First-principles data

bare (0001)-oriented ruthenium surface, surface Ru atom (bonded to 9 Ru, and to N of the adsorbate; level with the adsorbate-free surface's top heavy atom) beside the adsorbed product of the step aniline → NHPh* + H* (aniline dissociates at a bond to H), θ = 0.99 nm⁻²
functional: r2SCAN+rVV10
remark: the product may have lower forms
Ru-Ru bond length (min): 2.59 Å
longest Ru-Ru bond distance: 2.75 Å
ruthenium–nitrogen bond distance to the adsorbate: 2.12 Å